compound  space group  theory  remark  magnetic moment per atom [μB/atom]
ScHfI6  R3  r2SCAN+rVV10  the magnetic order is undecided  0.12
KTaSeF4  Cmc2_1  r2SCAN+rVV10  -  0.00
Sr2Mg2SbAs3  Imm2  r2SCAN+rVV10  -  0.00
VReO6  Pm  r2SCAN  -  0.00
NaPbBiF6  P3  r2SCAN  -  0.00
PrMgNi4  F-43m  r2SCAN  4f moments left out  0.12
Pt2O3F2  C2/c  r2SCAN  -  0.00
Ba3Zr2S7  I4/mmm  r2SCAN+rVV10  -  0.00
La2CI2  R-3m  r2SCAN+D4  -  0.00
Li3Cu4S4  P2/m  r2SCAN+rVV10  -  0.00
Ru2BeSi  Fm-3m  r2SCAN  -  0.00
TiP2S6  Fdd2  r2SCAN  -  0.00
Li2BeSiS4  I-42m  r2SCAN  -  0.00
LiSm(CO3)2  R-3  r2SCAN  4f moments left out  0.00
NbS2Cl2  C2/m  vdW-DF-cx  -  0.00
Nb2VSiC  Cmcm  r2SCAN  -  0.00